Simulation summary

## barium calcium arsenide (BaCa2As2) (P-3m1)
DFT (LDA) results
Voigt–Reuss–Hill shear modulus: 22.74 GPa
Young's modulus (Voigt–Reuss–Hill average): 57.81 GPa
elastic constant C11: 72.01 GPa
elastic constant C12: 33.70 GPa
elastic constant C13: 29.57 GPa

## copper gallium oxide (R3m)
DFT-PBE results
average DOS within approximately ±0.2 eV of the Fermi level: 0.384 states/eV per atom
average v_F: 1.687 10⁵ m/s

## Ga4P3As (Amm2)
GFN1-xTB (tight binding) results
frequency of the lowest Γ-point optical mode (negative values denote imaginary frequencies): 60.83 cm^-1

## Ge2SSe3, sheet, on the lattice of Sn2SSe3
PBE+SOC results
remark: doubtful
VBM depth below vacuum: 6.3 eV